Computed values

formula	space group	system	functional	remark	result
bare Mo(110)	-	Cl atom (bonded to 3 Mo of the surface; one of 4 alike) of reacted MoCl5 (split into ClMo (on Mo) and 4 × Cl (on Mo)), coverage 0.89 per nm²	RPBE ΔSCF on r2SCAN+rVV10 geometries	not checked against measurements; other products may be lower	core-level Cl 2p3/2 binding-energy shift (relative to Cl bonded to H in gaseous HCl, after adding the adsorbate-free surface's work function) -3.55 eV
amorphous SiO2 with 4.1 OH per nm²	-	reaction O-[C2H6ClSi]* + Hf(NMe2)4 → O-Hf(NMe2)3* + [C2H6ClSi]NMe2 (Hf(NMe2)4 = tetrakis(dimethylamido)hafnium) at a full inhibitor layer of dichlorodimethylsilane (bound by SiMe2Cl2 + H* → SiC2H6Cl* + HCl; 2.8 per nm²), 1.45 nm² cell	ωB97M-V//r2SCAN+rVV10	not checked against measurements; one patch of a glass that a learned potential made; the slab has a lower form	reaction energy (from the separated reactants to the adsorbed products) 0.07 eV; reaction energy (from the separated reactants to the separated products) -0.61 eV
amorphous InGaZnO<sub>4</sub> generated with a cooling rate of 270 K/ps	-	H atom (neighbours Ga at 1.56 Å (which has 3 O); nearest O at 2.60 and 2.62 Å) at interstitial H (charge -1; as H on metal; nearest metals Ga at 1.6 Å, Zn at 2.5 Å, Zn at 2.8 Å, Ga at 3.1 Å and Ga at 3.2 Å)	LAK on r2SCAN geometries	such values missed their lab check, which had only other elements; a learned potential made the glass; usually not the lowest form at this charge	quadrupole coupling C_Q of ²H 0.080 MHz; field-gradient asymmetry η 0.02
CHNH adsorbed on N/Ti-terminated TiN(100)	-	-	rev-vdW-DF2	this method missed its lab check	formation energy (against CH4(g), NH3(g) and H2(g)) 1.84 eV
conversion of adsorbed CH<sub>2</sub>CHCCH<sub>2</sub>O and adsorbed oxygen into adsorbed CHCHCCH<sub>2</sub>O and adsorbed OH on Ru(10-15)	-	-	harmonic transition-state theory on RPBE//rev-vdW-DF2	-	log10 of the forward rate constant in s⁻¹ (200 °C, per site at unit coverages) -3.5; log10 of the forward rate constant in s⁻¹ (300 °C, per site at unit coverages) -0.6; log10 of the forward rate constant in s⁻¹ (400 °C, per site at unit coverages) 1.4; log10 of the backward rate constant in s⁻¹ (300 °C, per site at unit coverages) -0.5
4H-SiC (P63mc) with Al on 2.78% of the Si sites (1.3×10²¹ cm⁻³)	-	periodic array of neutral dopants, site beside 4 C (hexagonal), at the undoped r2SCAN lattice, site symmetry 3m, no spin-orbit coupling	TASK on r2SCAN geometries	the same calculation in HSE06 missed its lab check; another form is close in energy, and other methods may prefer it	optical effective mass (undoped host with as many holes in rigid bands) 1.01 m_e; unscreened plasma energy (undoped host with as many holes in rigid bands) 1.35 eV
cluster of 5 Ta atoms on Ir(111)	-	most stable structure located, not reacted with the substrate	RPBE	the same calculation in r2SCAN+rVV10 missed its lab check; rests on an intact structure that is metastable against reacting with the surface	energy to detach one atom as an isolated adatom -0.10 eV
alpha-Al<sub>2</sub>O<sub>3</sub>	R-3c	point defect C<sub>Al</sub>, 1×10²⁰ cm⁻³ defects in the +1 charge state, C displaced from the lattice site on relaxation, without phonon–carrier scattering	r2SCAN + T-matrix and Boltzmann transport	this method missed its lab check on dopants that give free carriers	mean phonon-defect scattering rate from the mass change alone (2 THz) 0.021 ns⁻¹; mean phonon-defect scattering rate from the mass change alone (3 THz) 0.11 ns⁻¹; mean phonon-defect scattering rate from the mass change alone (4 THz) 0.35 ns⁻¹; mean phonon-defect scattering rate from the mass change alone (6 THz) 2.1 ns⁻¹; mean phonon-defect scattering rate from the mass change alone (8 THz) 9.9 ns⁻¹; mean phonon-defect scattering rate from the mass change alone (12 THz) 17 ns⁻¹
unsupported (011) nanosheet comprising 8 cationic layers of orthorhombic Pca21-HfO<sub>2</sub>	-	polar axis c, in-plane lattice relaxed, with areas as cut, with 1 × (OH⁻ added on the positive face and H⁺ added on the negative face) per 37 Å² cell	r2SCAN+rVV10	not checked against measurements	polar displacement in the film's middle as a share of the bulk's (along the bulk's direction) 112 %; polar displacement of the cations relative to the anions in the film's middle (in-plane magnitude) 0.230 Å; polar displacement of the cations relative to the anions in the film's middle (toward the positive face) 0.227 Å
a 4-atom Co cluster on bare RuO2(110)	-	lowest form found, unreacted with the surface	RPBE	the same calculation in r2SCAN+rVV10 missed its lab check; rests on an intact structure that is metastable against reacting with the surface; the slab's magnetism may be an artefact	energy to detach one atom as an isolated adatom 0.78 eV; energy to split into adsorbed clusters of 2 and 2 atoms 1.47 eV
bare hexagonal La2O3(0001)	-	top La atom (originally bonded to 6 O) carrying 2 hfac (the surface has 2 H on its O atoms), 1.20 nm² cell	r2SCAN+rVV10	-	Bader charge of the La atom 2.17 e; total Bader charge of the ligands -1.79 e; outward displacement of the La atom 0.07 Å; length of the La atom's shortest bond to the surface 2.33 Å; number of the La atom's remaining bonds to the surface 5
bare (110)-oriented tungsten surface	-	surface W atom (bonded to 10 W, and to W of the adsorbate; level with the adsorbate-free surface's top heavy atom) beside reacted WCl5 (split into Cl3W (on W) and 2 × Cl (on W)), 0.88 nm⁻² coverage	r2SCAN+rVV10	other products may be lower	shortest bond length W-W 2.69 Å; longest bond length W-W 3.20 Å; bond length W-W (to the adsorbate) 2.52 Å
H-covered Si(001)-(2×1) with rebonded SB step edges, apart from the reacting sites	-	reaction Si3H8(g) → SiH(SiH3)2* + H* (dissociative adsorption) at the two atoms of the upper terrace's last dimer (bare Si and bare Si), 4.73 nm² surface cell	transition-state theory on rev-vdW-DF2//r2SCAN+rVV10	r2SCAN+rVV10 missed its lab check on barriers	log10 of the rate constant of crossing the barrier in s⁻¹ (from the adsorbed state, 800 °C) 11.0; log10 of the rate constant of crossing the barrier in s⁻¹ (from the adsorbed state, 1000 °C) 11.2
bare (111)-oriented silver surface	-	ordered monolayer of the thiol C12H10S (R-SH → RS* + ½ H2, R = biphenyl-4-yl), 2-molecule cell, 3.97 molecules/nm²	optB88-vdW on rev-vdW-DF2 geometries	not checked against measurements; noisy by about 0.05 eV	work function of the uncoated surface 4.81 eV
Cu (111), bare	-	reaction Ru(tmm)(CO)3 → Ru(tmm)(CO)2* + CO* (Ru(tmm)(CO)3 = tricarbonyl(trimethylenemethane)ruthenium) at a full inhibitor layer of 2,2,6,6-tetramethyl-3,5-heptanedione (enol) (bound by Hthd → C11H19O2* + ½ H2; 1.3 per nm²), less one molecule per cell,, 1.48 nm² supercell	optB88-vdW//r2SCAN+rVV10	not checked against measurements; the inhibitors move aside, over an unknown barrier	reaction energy (from the separated reactants to the adsorbed products) -1.30 eV
reaction in water in which peracetic acid oxidizes the Si–Si bond of SiH<sub>2</sub>(OH)–SiH<sub>2</sub>SiH<sub>3</sub> (a molecular model of silicon)	-	stepwise oxidative pathway, 1 M etchant, 3 added explicit waters	PBE0-D3(BJ)/SMD//B3LYP-D4	this method missed its lab check; the change with temperature is unreliable	log10 of the Eyring rate per bond in s⁻¹ (80 °C, 1 mol/L of etchant) 0.0
amorphous Si<sub>3</sub>N<sub>4</sub> (NH<sub>2</sub>: 4.3 nm⁻², NH: 4.3 nm⁻²)	-	C atom (in C5HF6O2, which has no bond to the surface; bonded to H and 2 C) of reacted hexafluoroacetylacetone (enol) (split into C5HF6O2 (with no bond to the surface) and H (on N)), 0.86 nm⁻² coverage	r2SCAN ΔSCF on r2SCAN+rVV10 geometries	its lab check passed, but had no case like this; one small patch, and a learned potential made the glass; the surface is metastable, as it has a lower form; other products may be lower	core-level C 1s binding energy (from the vacuum level of the adsorbate-free surface, calibrated to one measured line) 288.41 eV
amorphous oxide with a metal composition of In:Ga:Zn = 4:2:3	-	O atom (bonded to 1 In and 2 Ga at 1.82 to 2.39 Å), melt-quench model no. 4, without defects	r2SCAN meta-GGA	such values missed their lab check; a learned potential made the glass	quadrupole coupling C_Q of ¹⁷O -4.65 MHz; field-gradient asymmetry η 0.57
amorphous oxide with a metal composition of In:Ga:Zn = 3:1:1	-	O atom (bonded to 3 In and 1 Ga; 3.62 Å from the defect) at an O vacancy (charge +2; the missing O was bonded to 2 In and 2 Zn; nearest metals In at 2.0 Å, Zn at 2.3 Å, Zn at 2.3 Å, In at 3.0 Å and Zn at 3.4 Å)	HSE06 on r2SCAN geometries	such values missed their lab check; a learned potential made the glass; includes a lasting rearrangement of the glass	quadrupole coupling C_Q of ¹⁷O -2.70 MHz
bare (0001)-oriented cobalt surface	-	C atom (in C5H5Mg; bonded to H, 2 C and Mg; one of 5 alike) of reacted MgCp2 (split into C5H5Mg (on Co) and C5H5 (on Co)), 1.19 nm⁻² coverage	PBEsol ΔSCF on r2SCAN+rVV10 geometries	not checked against measurements; other products may be lower; the hole is probably overscreened in this small cell; a charge-transfer final state, so the main line may lie higher	core-level C 1s binding-energy shift (relative to C bonded to H, 2 C and Mg in gaseous MgCp2, after adding the adsorbate-free surface's work function) -0.41 eV
monoclinic ZrO<sub>2</sub>	P2<sub>1</sub>/c	point defect Te<sub>O</sub>, O site surrounded by 3 Zr atoms averaging 2.09 Å away, m<sub>tot</sub>(q = 0) = 0 μB, m<sub>tot</sub>(q = -1) = 1 μB	HSE06 hybrid DFT	from an extrapolated curve; such barriers missed their lab check, and real ones can be far lower	classical capture barrier from the configuration-coordinate curves (electron capture at charge 0) 0.04 eV; Marcus capture barrier (electron capture at charge 0) 0.05 eV
titanium-doped HfO<sub>2</sub>, monoclinic P21/c polymorph, 6.25% cation-site doping	-	-1% biaxial strain relative to the polar phase's (111) plane, lowest-energy orientation for this phase, one Hf<sub>30</sub>Ti<sub>2</sub>O<sub>64</sub> SQS cell	r2SCAN+rVV10	not checked against measurements; the monoclinic phase is strongly distorted	shortest edge of the pseudocubic cell 5.017 Å; middle edge of the pseudocubic cell 5.135 Å; longest edge of the pseudocubic cell 5.353 Å
tetragonal polymorph of Hf<sub>0.5</sub>Zr<sub>0.5</sub>O<sub>2</sub> (P42/nmc) with germanium replacing 6.25% of the host cations	-	-1% biaxial strain relative to the polar phase's (001) plane, lowest-energy orientation for this phase, one Hf<sub>15</sub>Zr<sub>15</sub>Ge<sub>2</sub>O<sub>64</sub> SQS cell	r2SCAN+rVV10	this method missed its lab check	mean static permittivity (at fixed strain) 46.9; static permittivity normal to the film (at fixed strain, with its fourfold axis in the film's plane) 56.1; lowest principal static permittivity (at fixed strain) 17.9; middle principal static permittivity (at fixed strain) 54.3; highest principal static permittivity (at fixed strain) 68.6